Simulation summary

Lu3RbCs2O6 [Cmcm] by HSE06 hybrid DFT -> E_f -2.68 eV atom⁻¹
Ta2SrO6 [P4/mmm] by r2SCAN meta-GGA -> calculated minimum direct band gap 3.25 eV; vs experiment: Ta2SrO6 (orthorhombic, Pnma): band gap 4.4 eV
AuCsCl4 [C2/c] by HSE06 hybrid DFT -> calculated minimum direct band gap 3.09 eV
Ra2MnO4 [Fmm2] by HSE06 hybrid DFT -> cell volume per atom 16.0 A^3/atom
KNaAs2Te2O12 [P2] by r2SCAN+rVV10 -> ρ 4.53 g cm⁻³, cohesive energy 4.07 eV atom⁻¹
In2SnBr6 [R3] by r2SCAN+rVV10 -> E_f -0.87 eV atom⁻¹
Bi3AlO6 [R3] by r2SCAN+D4 -> cell volume per atom 14.0 A^3/atom
Al3Gd2Si [R-3m] by r2SCAN meta-GGA -> net magnetization 0.00 Bohr magnetons per atom